Formula & Space group & Case & Functional & Remark & Result \\
\hline
Sc4GeAsTe2 & P2/m & neutral Sc vacancy (next to 2 As, 1 Ge and 3 Te), 32-atom cell, from the pure elements & DFT (PBEsol) & - & formation energy 3.0 eV \\
FeRh2Pt & I-4m2 & (100) surface, 3.8 Å film & vdW-DF-C09 & - & electron work function 5.0 eV \\
Si$_5$C & P2/m & V$_\text{Si}^{×}$ (site 1 of 5), 24-atom simulation cell, Si-rich chemical potentials & DFT (PBEsol) & - & formation energy 1.5 eV \\
2H-MoSe$_2$ & P6$_3$/mmc & Ru$_\text{Mo}$, 1 out of 8 & r2SCAN+D3(BJ) & - & cell spin magnetic moment 2 μ_B; largest single-site spin moment (m$_{max}$) 0.693 μ_B \\
ordered Sr$_{0.5}$Ca$_{0.5}$Si$_2$ & P$\bar{3}$m1 & Sc$_\text{Ca}$, 1 out of 4 & WC & - & density of electronic states g(E) within roughly 0.4 eV on either side of the Fermi level 0.260 states/eV per atom \\
stannite Cu2HgSnTe4 & - & tungsten on the mercury site (W_{Hg}), 1 in 4 & r2SCAN+D3(BJ) & doubtful: the moment doesn't fit the electron count, so bands are partly filled on this k-mesh & cell spin magnetic moment 1.331 μ_B; largest single-site spin moment (m$_{max}$) 0.850 μ_B \\
(100)-oriented Ta$_4$CoSi surface & I422 & 9.2 Å slab & r2SCAN meta-GGA & - & electron work function 3.6 eV \\
Al$_2$AsBi & I$\bar{4}$2d & As$_\text{Al}^{×}$, 32-site supercell, all Δμ = 0 relative to the elemental phases & mBEEF & doubtful: it includes the strain energy of another functional's geometry & formation energy 1.8 eV \\
Sr$_2$TiPd$_3$As$_4$ & P$\bar{4}$m2 & Sr$_\text{Ti}^{×}$, 40-site supercell, all Δμ = 0 relative to the elemental phases & r2SCAN meta-GGA & - & formation energy 0.1 eV \\
Sc2C & P-3m1 & O substituting for C, 1 in 9 & DFT-LDA & - & density of electronic states g(E) within roughly 0.4 eV on either side of the Fermi level 0.895 states/eV per atom \\
PtCuAl4 & C2/m & - & DFT (PBEsol) & - & Debye temperature from elastic wave velocities 367.2 K \\
MnCoPd$_2$Ni$_8$ & I4mm & - & MS-B86bl & - & density of electronic states g(E) within roughly 0.4 eV on either side of the Fermi level 0.941 states/eV per atom; spin polarization ratio near the Fermi energy -58.01 %; largest single-site spin moment (m$_{max}$) 3.652 μ_B \\